* single gas-phase pair of neutral S and Kr atoms, lowest state found, referenced to the free atoms: scalar-relativistic MP2 (remark: not checked against measurements) interatomic potential energy U(r) at r = 0.9 Å 174.9 eV, interatomic potential energy U(r) at r = 1 Å 117.6 eV, interatomic potential energy U(r) at r = 1.1 Å 77.95 eV, interatomic potential energy U(r) at r = 1.2 Å 51.06 eV, interatomic potential energy U(r) at r = 1.3 Å 33.18 eV, interatomic potential energy U(r) at r = 1.4 Å 21.45 eV
* single gas-phase pair of neutral P and Rh atoms, lowest state found, referenced to the free atoms: scalar-relativistic MP2 (remark: not checked against measurements) interatomic potential energy U(r) at r = 0.5 Å 1246.4 eV, interatomic potential energy U(r) at r = 0.6 Å 712.1 eV, interatomic potential energy U(r) at r = 0.7 Å 432.2 eV, interatomic potential energy U(r) at r = 0.8 Å 268.8 eV, interatomic potential energy U(r) at r = 0.9 Å 163.1 eV, interatomic potential energy U(r) at r = 1 Å 97.10 eV
* single gas-phase pair of neutral V and Co atoms, lowest state found, referenced to the free atoms: scalar-relativistic r2SCAN (remark: not checked against measurements) interatomic potential energy U(r) at r = 0.5 Å 1077.0 eV, interatomic potential energy U(r) at r = 0.6 Å 540.4 eV, interatomic potential energy U(r) at r = 0.7 Å 288.5 eV
* single gas-phase pair of neutral Ga and Sn atoms, lowest state found, referenced to the free atoms: scalar-relativistic CCSD(T) (remark: not checked against measurements) interatomic potential energy U(r) at r = 1.4 Å 27.75 eV, interatomic potential energy U(r) at r = 1.5 Å 17.84 eV, interatomic potential energy U(r) at r = 1.6 Å 11.31 eV, interatomic potential energy U(r) at r = 1.8 Å 3.964 eV, interatomic potential energy U(r) at r = 2 Å 0.681 eV, interatomic potential energy U(r) at r = 2.2 Å -1.031 eV
* an isolated pair of neutral Y and Ag atoms, lowest electronic state found, relative to the separate atoms: scalar-relativistic r2SCAN (remark: not checked against measurements) interatomic potential energy U(r) at r = 0.3 Å 10849.2 eV, interatomic potential energy U(r) at r = 0.35 Å 7415.4 eV, interatomic potential energy U(r) at r = 0.4 Å 5210.7 eV, interatomic potential energy U(r) at r = 0.45 Å 3669.3 eV, interatomic potential energy U(r) at r = 0.5 Å 2665.3 eV, interatomic potential energy U(r) at r = 0.6 Å 1519.4 eV
* single gas-phase pair of neutral Cr and Y atoms, lowest state found, referenced to the free atoms: scalar-relativistic CCSD(T) (remark: not checked against measurements) interatomic potential energy U(r) at r = 0.35 Å 4321.6 eV, interatomic potential energy U(r) at r = 0.4 Å 2974.5 eV, interatomic potential energy U(r) at r = 0.45 Å 2130.8 eV, interatomic potential energy U(r) at r = 0.5 Å 1566.5 eV, interatomic potential energy U(r) at r = 0.6 Å 887.6 eV, interatomic potential energy U(r) at r = 0.7 Å 523.9 eV
* single gas-phase pair of neutral Mo and Hf atoms, lowest state found, referenced to the free atoms: scalar-relativistic ωB97M-V (remark: not checked against measurements) interatomic potential energy U(r) at r = 0.35 Å 10129.5 eV, interatomic potential energy U(r) at r = 0.4 Å 6936.9 eV, interatomic potential energy U(r) at r = 0.45 Å 4860.4 eV, interatomic potential energy U(r) at r = 0.5 Å 3417.6 eV, interatomic potential energy U(r) at r = 0.6 Å 1787.1 eV, interatomic potential energy U(r) at r = 0.7 Å 1011.0 eV
* single gas-phase pair of neutral Nb and Ta atoms, lowest state found, referenced to the free atoms: scalar-relativistic r2SCAN (remark: not checked against measurements; lacks spin-orbit coupling, which matters here) interatomic potential energy U(r) at r = 1.1 Å 126.7 eV, interatomic potential energy U(r) at r = 1.2 Å 75.72 eV, interatomic potential energy U(r) at r = 1.3 Å 44.27 eV, interatomic potential energy U(r) at r = 1.4 Å 24.75 eV, interatomic potential energy U(r) at r = 1.5 Å 12.76 eV, interatomic potential energy U(r) at r = 1.6 Å 5.489 eV